{"compound": "tetragonal Co2OsGe4(2 1 1) surface", "space_group": "I41/a, No. 88", "system": "spin polarisation off", "method": "r²SCAN", "work function [eV]": 4.60}